Computed values

When SrCuTeF (P4/nmm, no. 129) is calculated with r²SCAN, the volumetric mass density is 5.98 g/cc, the decomposition energy ΔE_d (compound minus competing phases) is 11 meV/atom and the energy of cohesion is 4.33 eV atom⁻¹.
When TiW3Re2 (P-3m1) is calculated with r²SCAN, the volumetric mass density is 17.46 g/cc, the decomposition energy ΔE_d (compound minus competing phases) is 46 meV/atom, the energy of cohesion is 7.50 eV atom⁻¹ and the D(E_F) is 0.42 per eV per atom.